First-principles data

With r2SCAN, we obtain for Ti2NbSnN in No. 63 a rigidity modulus of 53 GPa and a Young's modulus (Y) of 143 GPa.
With r2SCAN, we obtain for a (110) slab of LiRu2Si in No. 225 a work function of 3.59 eV.
With perturbation theory (r2SCAN), we obtain for MgCd2Se3 in No. 36 (temperature: 600, bands: hse06, carriers: electrons, doping: 19) a high-frequency dielectric constant ε_∞ used in the AMSET calculation of 5.5.
With r2SCAN+U, we obtain for Mg3Fe4V6O24 in P-1 a net magnetization of 0.00 μ_B/atom.
Calculations on the (001) surface of stannite Cu2HgGeS4 in I-42m with r2SCAN yield an ionization energy of 5.07 eV.
With r2SCAN's bands fitted to HSE06's (with spin-orbit coupling), we obtain for MgCdGe2P4 in I-4 a SOC-included HSE06 gap of the input bands of 2.13 eV.
With r2SCAN, we obtain for NbNi4P2 in No. 136 a V/N of 11.6 Å³ per atom.
With r2SCAN, with independent particles, we obtain for MgWIr2 in No. 123 a k_film(365 nm) of 2.94 and a real part of the film's complex refractive index at 365 nm of 2.72.